hybrid DFT (HSE06) predicts that a nitrogen–silicon defect pair (NO–SiAl) in sapphire (aluminium oxide) (in its lowest form at each charge) (remark: the supercell may bias an open shell's anisotropy; not checked against measurements) has a min eig(Pij), elastic dipole tensor, q = +1, EF − E_VBM = 0 (positive for expansion) of -5.0 eV, a second-largest principal value of the elastic dipole tensor Pij at q = +1 with the Fermi level at the valence band edge (positive sign for expansion) of -2.2 eV and a largest principal elastic dipole component, q = +1, Fermi level referenced to and set at the VBM (positive sign for lattice dilation) of 5.1 eV.